Simulation summary

Calculations on a neutral Sr vacancy (8-fold site) in Sr4Mg3Al in P4/mmm (32-atom cell) with r2SCAN yield a mean radial displacement of the defect's first coordination shell (positive outward) of -0.594 angstrom and a greatest distance moved by any host atom of 0.606 angstrom.